[DFT-LDA] orthorhombic HfNb4Mo in Amm2, #38: computed band gap Eg = 0.0 eV
[r²SCAN] cubic In4TeN3 in Pm-3m, #221: density ρ = 7.380 g/cm3, average nearest-neighbour interatomic distance = 2.606 angstrom, cell length a = 5.211 angstrom, average distance between Te and its 6 nearest neighbours = 2.606 angstrom, average distance between N and its 6 nearest neighbours = 2.606 angstrom
[rVV10] trigonal Sn2PtSe6 in P-31m, #162, +0.75% isotropic strain within the (0001) plane: strain energy Es = 0.918 meV per atom, average of the two in-plane principal stresses (tension taken as positive) = 0.781 GPa
[GGA-PBEsol] tetragonal HfTaIn4 in P4/mmm, #123, +1% isotropic strain within the (001) plane: mean density of states in a window of roughly ±0.2 eV centred on EF = 0.483 states/eV per atom, strain energy Es = 2.434 meV per atom, average of the two in-plane principal stresses (tension taken as positive) = 1.758 GPa
[GGA-PBEsol] orthorhombic VTi3C4 in Cmmm, #65: Debye temperature from elastic constants = 968.0 K
[GFN1-xTB (tight binding)] rhombohedral GaAl3BAs5 in R3m, #160, -2.25% isotropic strain within the (0001) plane: V/N = 20 Å³ per atom
[HISS] Zr2AlIn in I4/mmm: computed band gap Eg = 0.0 eV
[r²SCAN] tetragonal V4GaGe in P4/mmm, #123: V/N = 14 Å³ per atom
[r²SCAN+rVV10] tetragonal Sc2As in P4/nmm, #129: mean density of states in a window of roughly ±0.2 eV centred on EF = 0.733 states/eV per atom
[HSE] hexagonal Nb4Au3 in P6/mmm, #191, constrained to the Nb4Cu3 lattice (remark: doubtful): mean density of states in a window of roughly ±0.2 eV centred on EF = 0.716 states/eV per atom
[TASK] trigonal NaRhTe2 in P-3m1, #164: direction-averaged hole mass mh (harmonic mean) = 0.678 m_e
[r²SCAN] ScIn6GaN8 in P3m1: V/N = 15 Å³ per atom